Calculated properties

Crystal, Symmetry, Case, Method, Result
CoIr3, Pm-3m, -1.2% biaxial strain in the (001) plane, PBEsol, average DOS within approximately ±0.2 eV of the Fermi level 1.380 states/eV per atom; average Fermi velocity 4.089 10⁵ m/s; strain energy 7.528 meV atom⁻¹; average in-plane stress (tensile positive) -7.768 GPa
MoTi₃B₄, "R-3m, No. 166", -, SCAN, average DOS within approximately ±0.2 eV of the Fermi level 0.389 states/eV per atom